* Mn(SiH3)(CO)3⁺ + CO + 2e⁻ channel in electron ionization of gas-phase Mn(SiH3)(CO)4: B2GP-PLYP-D3(BJ)//ωB97X-D3(BJ) (remark: not checked against measurements; a ground state's spin is unsure) thermochemical threshold at 0 K 9.97 eV
* gas-phase ion-pair formation e⁻ + Ga(OH)(Me-amd)2 → Ga(Me-amd)2⁺ + OH⁻ + e⁻, Me-amd: N,N'-dimethylacetamidinato: ωB97M-V//ωB97X-D3(BJ) (remark: not checked against measurements) thermochemical threshold at 0 K 7.02 eV
* gas-phase dissociative electron attachment e⁻ + Fe(chd)(CO)3 → Fe(CO)3⁻ + chd, chd: 1,3-cyclohexadiene: PBE0-D3(BJ)//ωB97X-D3(BJ) (remark: not checked against measurements; the double hybrid and the other functionals disagree; a ground state's spin is unsure) thermochemical threshold at 0 K 0.75 eV
* the gas-phase dissociative electron attachment e⁻ + Se(NH2)(OtBu) → Se(NH2) + OtBu⁻: PBE0-D3(BJ)//ωB97X-D3(BJ) (remark: not checked against measurements) thermochemical threshold at 0 K 0.50 eV
* electron-induced heterolytic dissociation Cr(C6H6)(CO)2 → Cr(C6H6)(CO)⁻ + CO⁺ in the gas phase: PBE0-D3(BJ)//ωB97X-D3(BJ) (remark: not checked against measurements; a ground state's spin is unsure) thermochemical threshold at 0 K 15.34 eV
* gas-phase dissociative ionization e⁻ + Ti(tBu)(OMe)3 → Ti(OMe)3 + tBu⁺ + 2 e⁻: ωB97M-V//ωB97X-D3(BJ) (remark: not checked against measurements) thermochemical threshold at 0 K 8.58 eV
* the gas-phase dissociative ionization e⁻ + GeMe2(NMe2) → GeMe2⁺ + NMe2 + 2 e⁻: CCSD(T)//ωB97X-D3(BJ) (remark: not checked against measurements) thermochemical threshold at 0 K 10.04 eV
* gas-phase dissociative ionization e⁻ + PMe2(NiPr2) → PMe(NiPr2)⁺ + CH3 + 2 e⁻: r²SCAN-D4//ωB97X-D3(BJ) (remark: not checked against measurements) thermochemical threshold at 0 K 8.67 eV
* gas-phase dissociative electron attachment e⁻ + LaCp2(SH) → LaCp2 + SH⁻: r²SCAN-D4//ωB97X-D3(BJ) (remark: not checked against measurements) thermochemical threshold at 0 K 1.70 eV
* the gas-phase dissociative ionization e⁻ + MnCp(CO)(N2) → Mn(CO)(N2) + Cp⁺ + 2 e⁻: r²SCAN-D4//ωB97X-D3(BJ) (remark: not checked against measurements; a ground state's spin is unsure) thermochemical threshold at 0 K 11.52 eV
* gas-phase ion-pair formation e⁻ + Te(NH2)(OtBu) → Te(NH2)⁻ + OtBu⁺ (rearranged) + e⁻: r²SCAN-D4//ωB97X-D3(BJ) (remark: not checked against measurements) thermochemical threshold at 0 K 6.63 eV
* Mn(NH2)(CO)2⁺ + CO + 2e⁻ channel in electron ionization of gas-phase Mn(NH2)(CO)3: ωB97M-V//ωB97X-D3(BJ) (remark: not checked against measurements; unsure, as CCSD(T) disagrees) thermochemical threshold at 0 K 7.22 eV
* the gas-phase dissociative ionization e⁻ + Cu(acac)(NMe3) → Cu(NMe3)⁺ + acac + 2 e⁻, acac: acetylacetonato: B2GP-PLYP-D3(BJ)//ωB97X-D3(BJ) (remark: not checked against measurements) thermochemical threshold at 0 K 9.78 eV
* gas-phase dissociative ionization e⁻ + Nb(SiMe3)Cl4 → NbCl4 + SiMe3⁺ + 2 e⁻: PBE0-D3(BJ)//ωB97X-D3(BJ) (remark: not checked against measurements) thermochemical threshold at 0 K 7.80 eV
* gas-phase dissociative ionization e⁻ + Mg(iPr)2 → Mg(iPr)⁺ + iPr + 2 e⁻: PBE0-D3(BJ)//ωB97X-D3(BJ) (remark: not checked against measurements) thermochemical threshold at 0 K 8.22 eV
* gas-phase dissociative electron attachment e⁻ + AuMe(PMe3) → Au(PMe3) + CH3⁻: CCSD(T)//ωB97X-D3(BJ) (remark: not checked against measurements) thermochemical threshold at 0 K 3.20 eV
* dissociative electron attachment to gas-phase Ta(NH2)5 forming NH2⁻ and Ta(NH2)4: CCSD(T)//ωB97X-D3(BJ) (remark: not checked against measurements) thermochemical threshold at 0 K 2.92 eV
* the gas-phase dissociative ionization e⁻ + ScH(OiPr)2 → Sc(OiPr)2⁺ + H + 2 e⁻: B2GP-PLYP-D3(BJ)//ωB97X-D3(BJ) (remark: not checked against measurements) thermochemical threshold at 0 K 8.52 eV
* gas-phase dissociative electron attachment e⁻ + NbF4(NHtBu) → NbF3(NHtBu) + F⁻: PBE0-D3(BJ)//ωB97X-D3(BJ) (remark: not checked against measurements) thermochemical threshold at 0 K 1.88 eV
* gas-phase dissociative electron attachment e⁻ + LaCl2(NHtBu) → LaCl2⁻ + NHtBu: CCSD(T)//ωB97X-D3(BJ) (remark: not checked against measurements) thermochemical threshold at 0 K 2.63 eV
* gas-phase dissociative ionization e⁻ + SiMe2F(NHSiMe3) → SiMe2F⁺ + NHSiMe3 + 2 e⁻: CCSD(T)//ωB97X-D3(BJ) (remark: not checked against measurements) thermochemical threshold at 0 K 11.99 eV
* the gas-phase ion-pair formation e⁻ + TaF4(NiPr2) → TaF3(NiPr2)⁺ (rearranged) + F⁻ + e⁻: B2GP-PLYP-D3(BJ)//ωB97X-D3(BJ) (remark: not checked against measurements) thermochemical threshold at 0 K 8.69 eV
* the gas-phase ion-pair formation e⁻ + HfCl(NMe2)3 → HfCl(NMe2)2⁻ + NMe2⁺ (rearranged) + e⁻: B2GP-PLYP-D3(BJ)//ωB97X-D3(BJ) (remark: not checked against measurements) thermochemical threshold at 0 K 9.55 eV
* gas-phase dissociative ionization e⁻ + NbHEt4 → NbHEt3 + C2H5⁺ + 2 e⁻: B2GP-PLYP-D3(BJ)//ωB97X-D3(BJ) (remark: not checked against measurements) thermochemical threshold at 0 K 10.08 eV
* the gas-phase dissociative ionization e⁻ + YCl2(OtBu) → YCl(OtBu)⁺ + Cl + 2 e⁻: PBE0-D3(BJ)//ωB97X-D3(BJ) (remark: not checked against measurements) thermochemical threshold at 0 K 11.05 eV
* the gas-phase dissociative electron attachment e⁻ + Cr(CO)4(PMe3) → Cr(CO)4⁻ + PMe3: PBE0-D3(BJ)//ωB97X-D3(BJ) (remark: not checked against measurements) thermochemical threshold at 0 K 0.22 eV
* gas-phase dissociative ionization e⁻ + Sn(iPr)(NMe2) → Sn(iPr)⁺ + NMe2 + 2 e⁻: CCSD(T)//ωB97X-D3(BJ) (remark: not checked against measurements) thermochemical threshold at 0 K 9.45 eV
* gas-phase dissociative ionization e⁻ + BMe3(NMe3) → BMe2(NMe3)⁺ + CH3 + 2 e⁻: CCSD(T)//ωB97X-D3(BJ) (remark: not checked against measurements) thermochemical threshold at 0 K 8.27 eV
* the gas-phase dissociative electron attachment e⁻ + Ge(hmds)(OH) → Ge(OH)⁻ + hmds, hmds: bis(trimethylsilyl)amido: B2GP-PLYP-D3(BJ)//ωB97X-D3(BJ) (remark: not checked against measurements) thermochemical threshold at 0 K 3.53 eV
* gas-phase dissociative ionization e⁻ + Hf(allyl)(NMe2)3 → Hf(NMe2)3 + allyl⁺ + 2 e⁻: B2GP-PLYP-D3(BJ)//ωB97X-D3(BJ) (remark: not checked against measurements) thermochemical threshold at 0 K 11.03 eV
* gas-phase dissociative ionization e⁻ + S(NMe2)2 → S(NMe2)⁺ + NMe2 + 2 e⁻: r²SCAN-D4//ωB97X-D3(BJ) (remark: not checked against measurements) thermochemical threshold at 0 K 9.60 eV
* Co(O2CH)⁺ + O2CH + 2e⁻ channel in electron ionization of gas-phase Co(O2CH)2: CCSD(T)//ωB97X-D3(BJ) (remark: not checked against measurements) thermochemical threshold at 0 K 12.74 eV